First-principles data

Calculations on interstitial H in CoSi2 (Fm-3m, no. 225) (energetically preferred site, H with 1 neighboring Co) with DFT-r2SCAN yield a d_min(H-Co) of 1.46 Å and a shortest distance from H to any Co site of the undistorted host lattice of 1.57 Å.